First-principles data

With DFT-r2SCAN, we obtain for the (001) facet of AgAl [P2₁/m] (film thickness 6.6 Å) (remark: doubtful) a work function of 4.27 eV.

With DFT-r2SCAN, we obtain for the (100) facet of AuPd₄Sc [Cmmm] (film thickness 4.0 Å) a density of states within about 0.2 eV of the Fermi level of 0.415 states/eV per atom.

With DFT-HSE06, we obtain for the (110) facet of CuPd₂Ta [P4/mmm] (film thickness 6.0 Å) (remark: doubtful) a density of states within about 0.2 eV of the Fermi level of 0.381 states/eV per atom.

Calculations on the neutral point defect v_Sn in Ba₂Bi₂Sn [P4/mbm] (30 atoms per supercell, pure elements as reference) with PET-OMAD-S (machine-learned potential) yield a formation energy of 0.47 eV.

Calculations on the (100) surface of Y2ScIn2 [P4/mbm] (15.6 Å film) with DFT-HSE06 yield a work function of 3.42 eV.

With optB88-vdW, we obtain for the (100) facet of HfInIr₂ [I4/mmm] (film thickness 8.6 Å) a density of states within about 0.2 eV of the Fermi level of 0.524 states/eV per atom.

Calculations on the neutral point defect In_Mg in In₃Mg₂ [R3̄m] (35-atom simulation cell, In-rich chemical potentials) with DFT (LDA) (remark: doubtful: it includes the strain energy of another functional's geometry) yield a formation energy of 0.07 eV.

With DFT-PBEsol, we obtain for a neutral N interstitial in Pt2PdSi4 [R-3m] (28-atom cell, from the pure elements) a formation energy of 0.86 eV.